Computed values

formula	symmetry	case	functional	result
TaPd9Ga2	I4/mmm	I4/mmm order with 67% unlike pairs	PET-OMat-S (machine-learned potential)	highest zone-centre vibration of the computed cell 232.8 cm⁻¹; energy relative to the P4/mmm order 33.73 meV/atom
CdSnBr6	P-3	-	MACE-MPA-0 (machine-learned potential)	highest zone-centre vibration of the computed cell 209.7 cm⁻¹; energy relative to the R-3 order -38.41 meV/atom
Cs2CdSnTeSe3	Cmc21	-	SevenNet-l3i5 (machine-learned potential)	highest zone-centre vibration of the computed cell 207.1 cm⁻¹; energy relative to the Cm order -4.611 meV/atom
strontium zirconium lead oxide (Sr2ZrPbO6)	Pmma	-	MACE-MPA-0+D3(BJ) (machine-learned potential)	highest zone-centre vibration of the computed cell 689.6 cm⁻¹; energy relative to the C2/m order 5.106 meV/atom